[DFT-PBE] VHfH4 (space group R-3m, no. 166), neutral Hf on the vanadium site (Hf_V), 24-atom cell (remark: doubtful): DOS within ~0.4 eV of E_F = 0.413 states/eV per atom, net μ_spin per cell = 3.456 Bohr magnetons, highest spin magnetic moment among all atomic sites = 1.006 Bohr magnetons
[DFT-PBEsol] Zr5Al2C3 (space group R-3m), neutral C vacancy (site 2 of 2), 30-atom cell: DOS within ~0.4 eV of E_F = 0.444 states/eV per atom